Relaxed structures from a DFT study of CH3N(CH3)CH2C(CH3)O adsorbed on Al/Ni-terminated NiAl(110) precovered with 6.4 O per nm²

They can include metastable forms and reference structures, such as a clean host or a free molecule. Learned potentials proposed many of the starting structures, and made any amorphous part.

A slab (Al32C5H11NNi32O7), relaxed in rev-vdW-DF2 with the first 32 atoms held:
88
Lattice="9.9787 0 0 -3.3262 9.408 0 0 0 22.5" pbc="T T F"
Ni 0 0 6
Al 2.495 0 6
Ni 4.989 0 6
Al 7.484 0 6
Al -0.832 2.352 6
Ni 1.663 2.352 6
Al 4.158 2.352 6
Ni 6.652 2.352 6
Ni -1.663 4.704 6
Al 0.832 4.704 6
Ni 3.326 4.704 6
Al 5.821 4.704 6
Al -2.495 7.056 6
Ni 0 7.056 6
Al 2.495 7.056 6
Ni 4.989 7.056 6
Al 0.832 1.176 8.037
Ni 3.326 1.176 8.037
Al 5.821 1.176 8.037
Ni 8.316 1.176 8.037
Ni 0 3.528 8.037
Al 2.495 3.528 8.037
Ni 4.989 3.528 8.037
Al 7.484 3.528 8.037
Al -0.832 5.88 8.037
Ni 1.663 5.88 8.037
Al 4.158 5.88 8.037
Ni 6.653 5.88 8.037
Ni -1.663 8.232 8.037
Al 0.832 8.232 8.037
Ni 3.326 8.232 8.037
Al 5.821 8.232 8.037
Al 2.502 0.005 9.993
Al 7.507 0.036 9.981
Al 0.8 4.657 9.993
Al 5.79 4.71 10.022
Al 2.493 7.045 9.974
Ni 0.012 7.074 10.028
Ni 1.644 9.387 10.023
Ni 0.028 0.011 10.111
Al 4.139 2.348 10.056
Al -0.825 2.388 10.114
Ni 3.332 4.702 10.088
Ni 8.26 4.736 10.086
Ni 4.988 7.057 10.083
Al 7.472 7.083 10.059
Ni 6.649 2.382 10.175
Ni 1.649 2.331 10.29
Ni 1.619 5.812 11.759
Ni 3.356 8.276 11.752
Ni 3.235 1.13 11.924
Ni 5.065 3.505 11.946
Ni 6.69 5.78 11.925
Ni -1.635 8.347 11.904
Ni 8.168 1.204 11.958
Ni -0.156 3.806 12.084
Al 5.749 1.135 12.16
Al -0.855 6.003 12.162
Al 5.813 8.19 12.322
Al 2.457 3.472 12.42
Al 7.47 3.518 12.444
Al 0.801 1.205 12.453
Al 3.927 6.021 12.822
Al 1.085 8.062 12.914
O 9.431 0.297 13.235
O 4.529 0.383 13.271
O 3.8 4.307 13.29
O 5.505 6.693 13.271
O 2.522 7.057 13.349
O -0.512 7.386 13.279
O 1.264 2.586 13.678
C 0.196 3.58 14.035
H 1.695 5.144 14.443
H 9.04 1.814 14.577
N 7.672 3.405 14.553
H -1.86 5.493 14.687
H 6.844 1.462 14.786
C -0.926 2.883 14.822
H 5.669 2.812 14.925
C 0.858 4.625 14.921
H 6.423 5.065 14.97
C 7.458 4.749 15.149
C 6.687 2.479 15.171
H 0.139 5.398 15.226
H 1.239 4.132 15.836
H -0.744 2.98 15.913
H 7.66 4.711 16.234
H 6.814 2.469 16.267

A slab (Al32C5H11NNi32O7), relaxed in rev-vdW-DF2 with the first 32 atoms held:
88
Lattice="9.9787 0 0 -3.3262 9.408 0 0 0 22.5" pbc="T T F"
Ni 0 0 6
Al 2.495 0 6
Ni 4.989 0 6
Al 7.484 0 6
Al -0.832 2.352 6
Ni 1.663 2.352 6
Al 4.158 2.352 6
Ni 6.652 2.352 6
Ni -1.663 4.704 6
Al 0.832 4.704 6
Ni 3.326 4.704 6
Al 5.821 4.704 6
Al -2.495 7.056 6
Ni 0 7.056 6
Al 2.495 7.056 6
Ni 4.989 7.056 6
Al 0.832 1.176 8.037
Ni 3.326 1.176 8.037
Al 5.821 1.176 8.037
Ni 8.316 1.176 8.037
Ni 0 3.528 8.037
Al 2.495 3.528 8.037
Ni 4.989 3.528 8.037
Al 7.484 3.528 8.037
Al -0.832 5.88 8.037
Ni 1.663 5.88 8.037
Al 4.158 5.88 8.037
Ni 6.653 5.88 8.037
Ni -1.663 8.232 8.037
Al 0.832 8.232 8.037
Ni 3.326 8.232 8.037
Al 5.821 8.232 8.037
Al 7.514 0.027 9.942
Al 2.5 0.003 10.012
Al 4.146 2.353 10.043
Al 0.789 4.649 9.973
Al 5.788 4.71 10.017
Al 2.502 7.061 10.039
Ni 1.678 9.389 10.023
Al -0.806 2.362 10.082
Ni 6.623 2.39 10.097
Ni 3.342 4.719 10.097
Ni 8.259 4.697 10.084
Ni 4.999 7.042 10.078
Al -2.494 7.06 10.064
Ni 0.012 7.113 10.095
Ni -3.301 9.391 10.115
Ni 1.684 2.327 10.293
Ni 1.616 5.689 11.763
Ni 3.509 8.389 11.818
Ni 3.308 1.133 11.899
Ni 8.232 1.149 11.886
Ni 5.115 3.47 11.943
Ni 6.721 5.731 11.922
Ni -1.606 8.27 11.933
Ni -0.142 3.704 12.065
Al 5.814 1.138 12.185
Al -0.828 5.931 12.166
Al 0.812 1.242 12.409
Al 2.506 3.425 12.441
Al 7.501 3.452 12.444
Al 5.829 8.221 12.454
Al 3.959 5.956 12.738
Al 1.118 7.991 12.837
O 4.554 0.319 13.206
O 5.533 6.625 13.225
O 3.855 4.261 13.29
O 2.582 7.023 13.251
O -0.419 7.259 13.307
O -2.877 9.143 13.283
O 1.335 2.539 13.704
C 0.242 3.507 14.021
H 1.708 5.089 14.435
H 9.075 1.72 14.46
N 7.722 3.317 14.55
H -1.82 5.41 14.683
H 6.877 1.38 14.775
C -0.877 2.774 14.78
H 5.719 2.741 14.944
C 0.863 4.576 14.908
H 6.478 4.961 15.011
C 6.737 2.394 15.173
C 7.522 4.657 15.162
H 0.141 5.354 15.184
H 1.233 4.1 15.836
H -0.684 2.791 15.874
H 7.752 4.62 16.24
H 6.877 2.372 16.267

A slab (Al32Ni32O6), relaxed in rev-vdW-DF2 with the first 32 atoms held:
70
Lattice="9.9787 0 0 -3.3262 9.408 0 0 0 22.5" pbc="T T F"
Ni 0 0 6
Al 2.495 0 6
Ni 4.989 0 6
Al 7.484 0 6
Al -0.832 2.352 6
Ni 1.663 2.352 6
Al 4.158 2.352 6
Ni 6.652 2.352 6
Ni -1.663 4.704 6
Al 0.832 4.704 6
Ni 3.326 4.704 6
Al 5.821 4.704 6
Al -2.495 7.056 6
Ni 0 7.056 6
Al 2.495 7.056 6
Ni 4.989 7.056 6
Al 0.832 1.176 8.037
Ni 3.326 1.176 8.037
Al 5.821 1.176 8.037
Ni 8.316 1.176 8.037
Ni 0 3.528 8.037
Al 2.495 3.528 8.037
Ni 4.989 3.528 8.037
Al 7.484 3.528 8.037
Al -0.832 5.88 8.037
Ni 1.663 5.88 8.037
Al 4.158 5.88 8.037
Ni 6.653 5.88 8.037
Ni -1.663 8.232 8.037
Al 0.832 8.232 8.037
Ni 3.326 8.232 8.037
Al 5.821 8.232 8.037
Al 2.507 0.003 10.024
Al 7.504 0.032 10.019
Al 0.814 4.687 9.984
Al 5.801 4.718 10.041
Al 2.49 7.049 9.983
Ni 0 7.071 10.039
Ni 1.636 9.399 10.043
Ni 1.661 2.335 10.133
Al 4.142 2.354 10.074
Al 9.13 2.359 10.066
Ni 3.336 4.707 10.056
Ni 8.288 4.758 10.093
Ni 4.989 7.065 10.084
Al 7.471 7.07 10.065
Ni -3.303 9.393 10.095
Ni 6.617 2.354 10.151
Ni 1.608 5.831 11.794
Ni 3.314 8.266 11.783
Ni -1.663 8.308 11.91
Ni 3.151 1.22 11.987
Ni 8.166 1.262 12.014
Ni 5.069 3.521 11.975
Ni 0.014 3.604 11.955
Ni 6.715 5.804 11.978
Al 5.743 1.156 12.22
Al 7.509 3.553 12.192
Al 0.752 1.238 12.289
Al 2.459 3.57 12.28
Al -0.812 5.892 12.266
Al 5.78 8.236 12.352
Al 3.901 6.056 12.992
Al 1.065 8.092 12.995
O 9.479 0.346 13.23
O 4.472 0.424 13.277
O 3.772 4.319 13.277
O 5.507 6.723 13.278
O -0.531 7.386 13.251
O 2.49 7.084 13.427
